Calculated properties

ReMo2S3Se3, 2D sheet, isotropic in-plane strain of -2% / PW91 / DOS near E$_F$ (about ±0.2 eV): 0.512 states/eV per atom